DFT results

Q: What does DFT-LDA give for a (100) slab of cadmium diarsenide (CdAs2) (space group No. 14) (9.6 Å thick layer)?
A: The ionisation energy is 4.36 eV.

Q: What does r2SCAN meta-GGA give for Y2GaSnGe (space group No. 11)?
A: The density of electronic states g(E) within roughly 0.4 eV on either side of the Fermi level is 0.471 states/eV per atom.

Task: estimate the HSE06 hybrid DFT result for neutral interstitial Li (Li_i) in K2SrSnCl6 (space group No. 146) (30-atom simulation cell).
Answer: computed largest eigenvalue gap in the neighborhood of the Fermi level 1.959 eV, computed HOMO-LUMO gap 1.784 eV, total spin moment per cell 1 Bohr magnetons and maximum local spin moment 0.368 Bohr magnetons

Task: estimate the DFT (PBEsol) result for Y2ZrP3 (space group I4/mmm).
Answer: cell volume per atom 20.4 A^3/atom